Ag2Al7 (space group P-31m) / EAM (force field) / softest optical mode frequency at q = 0 (negative if unstable) 81.54 cm^-1
BaMgB₂O₅ (space group C2), -1% (100) biaxial strain / r2SCAN / softest optical mode frequency at q = 0 (negative if unstable) 119.5 cm^-1
Ga3AlPAs3 (space group R3m), at 2 GPa / PBEsol / softest optical mode frequency at q = 0 (negative if unstable) 48.71 cm^-1
AgB (space group I4/mmm) / PBEsol / softest optical mode frequency at q = 0 (negative if unstable) 94.91 cm^-1 / phonon-limited basal-plane resistivity at 300 K 11.15 μΩ cm / phonon contribution to the c-axis resistivity at 300 K 20.80 μΩ cm / electron-phonon coupling constant λ 0.433 / 300 K electron mean free path 8.891 nm
AuAsTe (space group Cm) / r2SCAN+D3(BJ) / softest optical mode frequency at q = 0 (negative if unstable) 51.53 cm^-1
PdSnTe4 (space group C2/m) / HSE06+D3(BJ) / softest optical mode frequency at q = 0 (negative if unstable) 51.03 cm^-1
Hf₂ZnN (space group P6₃/mmc), pressurized to 1.5 GPa / r2SCAN / softest optical mode frequency at q = 0 (negative if unstable) 48.65 cm^-1
BaPbMgO₂Br₂ (space group Cm) / SevenNet-l3i5 (machine-learned potential) / softest optical mode frequency at q = 0 (negative if unstable) 52.44 cm^-1
Li2ZnSiS2Se2 (space group C2) / HSE06 / softest optical mode frequency at q = 0 (negative if unstable) 88.72 cm^-1
HfS₃ (space group P2₁/m), +5.4% [100]/[010] shear strain / HSE06+D3 / softest optical mode frequency at q = 0 (negative if unstable) 68.92 cm^-1
TiGe₂ (space group P6₂22) / HISS / softest optical mode frequency at q = 0 (negative if unstable) 110.2 cm^-1
Hf₄Nb₄AlIn (space group Cmmm) / PET-OMat-S (machine-learned potential) / softest optical mode frequency at q = 0 (negative if unstable) 73.48 cm^-1
In₃AuBi₄ (space group I-42m) / HSE06 / softest optical mode frequency at q = 0 (negative if unstable) 25.32 cm^-1
NbRh₂Al₃ (space group P4/mmm), -1% (001) biaxial strain / PBEsol / softest optical mode frequency at q = 0 (negative if unstable) 116.7 cm^-1
Pb₂SnS₂Te (space group P-3m1), pressurized to 6 GPa / r2SCAN / softest optical mode frequency at q = 0 (negative if unstable) 45.28 cm^-1
CdLa₃O (space group Pm-3m), [110] axis strained uniaxially by +1% / PET-MAD-S 1.6 (machine-learned potential) / softest optical mode frequency at q = 0 (negative if unstable) 58.15 cm^-1
V₂CSb (space group P6₃/mmc) / PET-OMat-S (machine-learned potential) / softest optical mode frequency at q = 0 (negative if unstable) 74.67 cm^-1
Sr₂BaPbS₄ (space group P2/m) / r2SCAN / softest optical mode frequency at q = 0 (negative if unstable) 29.81 cm^-1 / average ε∞ 5.366 / long-wavelength index of refraction (isotropic average) 2.316
CuGaO₂ (space group I-42d) / PBEsol / softest optical mode frequency at q = 0 (negative if unstable) -75.08 cm^-1
Ti₃WPd₂ (space group Cmmm), pressurized to 3 GPa / PET-MAD-S 1.6 (machine-learned potential) / softest optical mode frequency at q = 0 (negative if unstable) 104.6 cm^-1
Sr₂Bi₂O₇ (space group Imma), [001] axis strained uniaxially by -1.6% / CHGNet 0.3.0 (machine-learned potential) / softest optical mode frequency at q = 0 (negative if unstable) -79.05 cm^-1
Ca₂HfTiSb₄ (space group P2/m) / PBEsol / softest optical mode frequency at q = 0 (negative if unstable) 51.66 cm^-1
SnSi₇ (space group Cm), +0.8% (001) biaxial strain / HSE06 / softest optical mode frequency at q = 0 (negative if unstable) 80.01 cm^-1
B₂GaAl₂N₅ (space group I-4m2) / r2SCAN / softest optical mode frequency at q = 0 (negative if unstable) 166.0 cm^-1 / average ε∞ 4.707 / long-wavelength index of refraction (isotropic average) 2.170 / birefringence (ne − no) 0.002
Ta8CoSi3 (space group P422) / MACE-MPA-0 (machine-learned potential) / softest optical mode frequency at q = 0 (negative if unstable) 82.02 cm^-1
Nb₃Ir₅ (space group Amm2) / MACE-MPA-0 (machine-learned potential) / softest optical mode frequency at q = 0 (negative if unstable) 87.53 cm^-1
YAgO2 (space group P63/mmc) / LDA+U / softest optical mode frequency at q = 0 (negative if unstable) 29.90 cm^-1 / average ε∞ 5.205 / long-wavelength index of refraction (isotropic average) 2.281 / birefringence (ne − no) -0.095
Ga₂Te₅ (space group I4/m), [100] axis strained uniaxially by +2.25% / HSE12 / softest optical mode frequency at q = 0 (negative if unstable) 63.69 cm^-1
Hf₂TiGeC₄ (space group P3m1) / PBEsol / softest optical mode frequency at q = 0 (negative if unstable) 55.36 cm^-1
Ca₂InO₃F (space group P4/nmm) / SevenNet-0 (machine-learned potential) / softest optical mode frequency at q = 0 (negative if unstable) -156.9 cm^-1
ZrCuInAl (space group Pmmm) / HSE06 / softest optical mode frequency at q = 0 (negative if unstable) 80.69 cm^-1
NaGaSe₂ (space group R-3m) / PET-OMAD-S (machine-learned potential) / softest optical mode frequency at q = 0 (negative if unstable) 89.38 cm^-1